Calculated properties

| Compound | Symmetry | Case | Functional | Result |
|---|---|---|---|---|
| TiVSi4 | F222 | (110) surface, 8.1 Å film | DFT-PBE | surface energy 2.32 J m⁻² |
| Au2CuSn3 | P-3m1 | (10-10) surface, 7.4 Å film | DFT-PBEsol | E_vac − E_F 4.26 eV |